DFT results

PbMg3Zn2Se6 (No. 8); r2SCAN; formation enthalpy: -1.05 eV/atom
Hf3Se4Te2 (P-3m1); BEEF-vdW; formation enthalpy: -1.14 eV/atom